DFT results

We ran PBEsol on SiC$_3$ (P$\bar{4}$m2, tetragonal) and found that its atomic volume is 7.9 A^3/atom.
When the (110) surface of quaternary Heusler VFeCoAl (F-43m) (8.0 Å film) is calculated with PBEsol, the magnetization M is 0.04 μB/atom.
When Al substituting for Si in WGeSi (I4mm) (1 in 9) is calculated with SevenNet-0 (machine-learned potential), the substitutional energy is -0.09 eV.
When a (110) slab of chalcopyrite GaCuSe$_2$ (I$\bar{4}$2d, tetragonal) (3.9 Å film) is calculated with vdW-DF2, the ionisation energy is 5.73 eV.